1. monoclinic hafnium oxide (P21/c), hafnium-site iridium, total magnetic moment 3 μB for q = +2 and 2 μB for q = +1, metastable configuration at q = +1: HSE06 + one-dimensional multiphonon theory (remark: the spin is unsure; the host also self-traps holes; such values missed their lab check badly, and real capture can be far faster) direct multiphonon hole capture cross-section at 300 K, charge state +1 2.6e-18 cm², direct multiphonon hole capture cross-section at 150 K, charge state +1 3.6e-19 cm², direct multiphonon hole capture cross-section at 450 K, charge state +1 6e-18 cm², C_p (300 K, direct multiphonon capture, defect charge q = +1 before capture) 1.7e-11 cm³/s, E_a of the hole-capture cross-section σ_p(T) around 300 K (initial charge state q = +1) 0.06 eV